Compound  Symmetry  Theory  Result
InSb<sub>3</sub>(PO<sub>4</sub>)<sub>6</sub>  Pc, monoclinic  HSE06 hybrid DFT  calculated band gap 4.9 eV
YNiP  P-6m2, hexagonal  r2SCAN meta-GGA  reflectivity at 450 nm 26 %; reflectivity at 550 nm 41 %; reflectivity at 633 nm 56 %; reflectivity at 650 nm 57 %
MgIn5  P-6m2  r2SCAN meta-GGA  N(E<sub>F</sub>) 0.44 per eV per atom
CaNiSi2O6  C2/c  r2SCAN+U  net magnetization 0.0 Bohr magnetons per atom